DFT results

(H3O)C2O2Cl2F·5H2O in P-1 | r2SCAN+rVV10 shifted to the HSE06 gap | absorption threshold for vertical transitions at α = 1 μm⁻¹ 6.57 eV | calculated onset energy in excess of the band gap E_g 0.04 eV | absorption threshold for vertical transitions at α = 10 μm⁻¹ 6.93 eV | direct contribution to the absorption coefficient at 589 nm 0.00 per μm | maximum theoretical PV efficiency for a 0.5-micrometer-thick absorber (direct absorption only) 0.0 %